Calculated properties

ordered In0.8Ga0.2As0.4Sb0.6 in #8
functional: r²SCAN
lattice parameter a: 14.73 Å
length of lattice vector b: 4.439 Å
lattice parameter c: 10.94 Å

ordered Hf0.75Ti0.25O2 in #71
functional: PBE
mean atomic volume: 12.1 A^3/atom

D022 vanadium trialuminide, (100) face, slab thickness = 5.7 Å
functional: PBE
calculated energy band gap: 0.00 eV

CuTa in #166, (11-20) face, slab thickness = 7.0 Å
functional: MACE-MPA-0 (machine-learned potential)
surface energy: 1.86 J/m2

ordered Ge0.5Si0.5O2 in #113
functional: LDA
remark: doubtful: it includes the strain energy of another functional's geometry
heat of formation: -2.57 eV atom⁻¹

Si4H, two-dimensional (2D) nanosheet, Cl substitution at the outermost H sites
functional: HSE06@PBE
EA: 4.58 eV

cubic zinc sulphide
functional: GW (G0W0 from PBEsol)
calculated energy band gap: 2.94 eV
experiment: band gap = 3.68 eV (cubic, 298 K)

AlSc2N3 in #71
functional: PW91
calculated widest band gap in the vicinity of the Fermi level: 0.540 eV
calculated energy gap between occupied and unoccupied states: 0.540 eV

zinc-blende aluminum phosphide, (110) face, slab thickness = 5.8 Å
functional: SevenNet-l3i5+D3(BJ) (machine-learned potential)
surface energy: 1.22 J/m2

Pb4Ga2NbVO12 in I4/mmm
functional: optB86b-vdW
remark: doubtful: the gap is so narrow that the bands may be inverted
conduction-band effective mass: 0.45 m₀

ordered Sc0.6Al0.2In0.2N in #8
functional: r²SCAN
mean atomic volume: 11.1 A^3/atom

FeLiP in #129, platinum incorporated on the iron sublattice, sublattice concentration 1/8
functional: r²SCAN
substitution energy E_sub: -0.64 eV